DFT results

Mo4RhPt3 (space group Amm2) by GGA-PBEsol → electronic DOS in a window of about ±0.2 eV centered on the Fermi energy 0.614 states/eV per atom, Hill shear modulus 168.1 GPa, isotropic Young's modulus in the Voigt–Reuss–Hill (VRH) scheme 425.9 GPa, isotropic Poisson ratio (VRH) 0.267, longitudinal wave velocity of the polycrystalline aggregate 5.911 km s⁻¹, polycrystalline transverse sound velocity 3.333 km s⁻¹
TaSnS3Se (space group P3m1) by revTPSS → electronic DOS in a window of about ±0.2 eV centered on the Fermi energy 0.443 states/eV per atom
SrCaCd2 (space group Fm-3m, cubic) by optPBE-vdW → electronic DOS in a window of about ±0.2 eV centered on the Fermi energy 0.718 states/eV per atom, mean magnitude of the group velocity on the Fermi surface 5.840 10⁵ m/s
Ta2Ge (space group I4/mmm, tetragonal) by HSE06 → electronic DOS in a window of about ±0.2 eV centered on the Fermi energy 0.297 states/eV per atom, mean magnitude of the group velocity on the Fermi surface 7.543 10⁵ m/s
MnFe2Ni (space group I4/mmm, tetragonal) by r²SCAN (remark: doubtful: it relaxed to a cell whose proportions differ from the given one's by over 8%) → electronic DOS in a window of about ±0.2 eV centered on the Fermi energy 0.723 states/eV per atom, mean magnitude of the group velocity on the Fermi surface 3.797 10⁵ m/s, spin polarization near E_F -53.10 %, elastic tensor component C11 137.1 GPa, elastic tensor component C12 227.5 GPa, elastic tensor component C13 115.0 GPa
ZnPt2In (space group Pmm2) by GGA-PBEsol → electronic DOS in a window of about ±0.2 eV centered on the Fermi energy 0.268 states/eV per atom, mean magnitude of the group velocity on the Fermi surface 10.69 10⁵ m/s, Hill shear modulus 31.83 GPa, isotropic Young's modulus in the Voigt–Reuss–Hill (VRH) scheme 90.08 GPa, isotropic Poisson ratio (VRH) 0.415, longitudinal wave velocity of the polycrystalline aggregate 3.821 km s⁻¹
CaVPt2Sn (space group I-4m2, tetragonal) by GGA-PBEsol → electronic DOS in a window of about ±0.2 eV centered on the Fermi energy 0.669 states/eV per atom, Hill shear modulus 31.79 GPa, isotropic Young's modulus in the Voigt–Reuss–Hill (VRH) scheme 88.02 GPa, elastic tensor component C11 149.1 GPa, elastic tensor component C12 97.31 GPa, elastic tensor component C13 116.8 GPa
LaNiCuGa (space group R3m, rhombohedral) by HSE03 → electronic DOS in a window of about ±0.2 eV centered on the Fermi energy 0.624 states/eV per atom, mean magnitude of the group velocity on the Fermi surface 4.340 10⁵ m/s, Hill shear modulus 32.56 GPa, isotropic Young's modulus in the Voigt–Reuss–Hill (VRH) scheme 86.03 GPa, elastic tensor component C11 147.4 GPa, elastic tensor component C12 70.25 GPa
TiIn (space group P4/mmm) by MS2 → electronic DOS in a window of about ±0.2 eV centered on the Fermi energy 0.705 states/eV per atom, mean magnitude of the group velocity on the Fermi surface 4.081 10⁵ m/s
RhPtAs (space group F-43m, cubic) by HSE06 → electronic DOS in a window of about ±0.2 eV centered on the Fermi energy 0.457 states/eV per atom, mean magnitude of the group velocity on the Fermi surface 4.242 10⁵ m/s
Au4Si (space group I-42m, tetragonal), uniaxial strain ∥ [110]: -4.5% by optB88-vdW → electronic DOS in a window of about ±0.2 eV centered on the Fermi energy 0.136 states/eV per atom, uniaxial tensile stress (negative in compression) -2.201 GPa
Sc4N2SbTe (space group P-6m2, hexagonal) by HSE06 → electronic DOS in a window of about ±0.2 eV centered on the Fermi energy 0.524 states/eV per atom
ZrTiPd (space group P4/nmm, tetragonal), (001) plane strained biaxially by +0.8% by GGA-PBEsol → electronic DOS in a window of about ±0.2 eV centered on the Fermi energy 0.789 states/eV per atom, total energy per atom referenced to zero strain 0.421 meV atom⁻¹, average in-plane stress (tensile positive) 0.944 GPa
Ba2HfTiRh2As4 (space group C222), on the lattice of Ba2HfTiRh2P4 by r²SCAN → electronic DOS in a window of about ±0.2 eV centered on the Fermi energy 0.393 states/eV per atom
LaAlGe (space group I41md, tetragonal) by GGA-PBEsol → electronic DOS in a window of about ±0.2 eV centered on the Fermi energy 0.184 states/eV per atom, Hill shear modulus 52.80 GPa, isotropic Young's modulus in the Voigt–Reuss–Hill (VRH) scheme 129.5 GPa, elastic tensor component C11 115.0 GPa, elastic tensor component C12 55.54 GPa, elastic tensor component C13 51.65 GPa
TiTaMnNi (space group F-43m, cubic), (001) plane strained biaxially by -0.5% by r²SCAN → electronic DOS in a window of about ±0.2 eV centered on the Fermi energy 1.097 states/eV per atom, mean magnitude of the group velocity on the Fermi surface 2.843 10⁵ m/s, total energy per atom referenced to zero strain 0.548 meV atom⁻¹, average in-plane stress (tensile positive) -1.290 GPa
Mn3Pt2 (space group P4/mmm, tetragonal), uniaxial strain ∥ [100]: +1% by WC (remark: not the ground state; doubtful) → electronic DOS in a window of about ±0.2 eV centered on the Fermi energy 0.700 states/eV per atom, spin polarization near E_F 11.07 %, maximum site-projected spin moment 3.845 μ_B
TiTaWAl (space group F-43m, cubic) by LDA (remark: doubtful: the average over energy may be far from the value at the Fermi level itself, and can even change the other way) → electronic DOS in a window of about ±0.2 eV centered on the Fermi energy 0.349 states/eV per atom
TiTaMg2 (space group P4/mmm) by GGA-PBEsol → electronic DOS in a window of about ±0.2 eV centered on the Fermi energy 1.089 states/eV per atom, mean magnitude of the group velocity on the Fermi surface 2.856 10⁵ m/s, spin polarization near E_F 1.03 %, elastic tensor component C11 135.7 GPa, elastic tensor component C12 72.99 GPa, elastic tensor component C13 58.22 GPa
Au3Ge (space group Pm-3m, cubic) by WC → electronic DOS in a window of about ±0.2 eV centered on the Fermi energy 0.297 states/eV per atom
VTe2 (space group R3m) by LDA → electronic DOS in a window of about ±0.2 eV centered on the Fermi energy 0.619 states/eV per atom, mean magnitude of the group velocity on the Fermi surface 2.116 10⁵ m/s, spin polarization near E_F -28.93 %, maximum site-projected spin moment 0.747 μ_B
La2TiNbGe2 (space group P-4m2, tetragonal) by LDA → electronic DOS in a window of about ±0.2 eV centered on the Fermi energy 1.036 states/eV per atom
ZrTiZn (space group I4mm), on the lattice of ZrTiAg by GGA-PBEsol → electronic DOS in a window of about ±0.2 eV centered on the Fermi energy 1.299 states/eV per atom, mean magnitude of the group velocity on the Fermi surface 2.347 10⁵ m/s
RhIr2Mg3 (space group P4/mmm, tetragonal), constrained to the RhNi2Mg3 lattice by GGA-PBEsol → electronic DOS in a window of about ±0.2 eV centered on the Fermi energy 0.744 states/eV per atom
Nb2S (space group P4/nmm), +2% uniaxial strain along [110] by GFN1-xTB (tight binding) (remark: doubtful: it relaxed to a cell whose proportions differ from the given one's by over 8%) → electronic DOS in a window of about ±0.2 eV centered on the Fermi energy 1.413 states/eV per atom, total energy per atom referenced to zero strain 3.590 meV atom⁻¹, uniaxial tensile stress (negative in compression) 2.782 GPa
Sc2HfPd (space group P4/mmm, tetragonal), constrained to the Sc2HfCu lattice by MS2 → electronic DOS in a window of about ±0.2 eV centered on the Fermi energy 1.152 states/eV per atom, mean magnitude of the group velocity on the Fermi surface 2.676 10⁵ m/s
Si3C (space group R3m) by GFN1-xTB (tight binding) → electronic DOS in a window of about ±0.2 eV centered on the Fermi energy 0.105 states/eV per atom
Hf2InN (space group P63/mmc, hexagonal), +3% (11-20) biaxial strain, out-of-plane dimension fixed by r²SCAN → electronic DOS in a window of about ±0.2 eV centered on the Fermi energy 0.366 states/eV per atom, total energy per atom referenced to zero strain 32.58 meV atom⁻¹, average in-plane stress (tensile positive) 9.564 GPa
Nb2CuCS2 (space group P3m1, trigonal), (11-20) plane strained biaxially by -1.5% by rev-vdW-DF2 → electronic DOS in a window of about ±0.2 eV centered on the Fermi energy 0.270 states/eV per atom
SrCd2PtPb (space group I4mm) by HSE06 → electronic DOS in a window of about ±0.2 eV centered on the Fermi energy 0.487 states/eV per atom
SnGe (space group P-3m1), at 1 GPa by WC → electronic DOS in a window of about ±0.2 eV centered on the Fermi energy 0.239 states/eV per atom, mean magnitude of the group velocity on the Fermi surface 4.624 10⁵ m/s
L12 Pt3Ga (space group Pm-3m) by GGA-PBEsol → electronic DOS in a window of about ±0.2 eV centered on the Fermi energy 0.624 states/eV per atom, mean magnitude of the group velocity on the Fermi surface 3.592 10⁵ m/s